GeBi₂Te₄ (R3̄m, no. 166) was studied in rev-vdW-DF2, where its lattice constant a equals 4.363 Å, its lattice constant c equals 41.41 Å, its density equals 7.306 g/cm³, its mean distance to the nearest neighbour equals 3.050 Å and its mean spacing of the layers equals 13.80 Å. In experiments on GeBi2Te4 (R-3m), a = 4.322 Å (trigonal) and the density is 7.512 g/cm³ (trigonal, X-ray density).

Within DFT-LDA, the TiZrN₂ (101̄0) surface (R3̄m, no. 166) (thickness t = 5.3 Å) is found to have a mean distance to the nearest neighbour of 1.973 Å, a distance between the film's outermost nuclei of 4.176 Å and a shortest distance between two atoms of 1.898 Å.

Within DFT-LDA, As substituting for Si in Ge7Si (R3) (1 in 4) is found to have a density of states within about 0.4 eV of the Fermi level of 0.235 states/eV per atom.

AuAgK₄P₂ (C2/m, no. 12) was studied in AM05 (remark: doubtful: it includes the strain energy of another functional's geometry), where its energy of mixing from K2AuP and K2AgP in the Cmcm structure equals -2.416 meV/atom.

PbHgTe2 (R3m) was studied in HSE06@PBE, where its theoretical smallest direct gap equals 1.198 eV.

Within DFT-LDA, the Zn₂MgO₃ (100) surface (C2/m, no. 12) (thickness t = 8.9 Å) is found to have an electron affinity of 4.47 eV.

ZnSnPAs (Pmm2) was studied in GGA-PBE, where its lattice constant a equals 4.122 Å, its lattice constant b equals 4.132 Å and its lattice constant c equals 5.805 Å.

PbCdTe2 (R-3m) was studied in DFT-LDA (remark: without LO-TO splitting), where its highest zone-center phonon equals 116 cm⁻¹.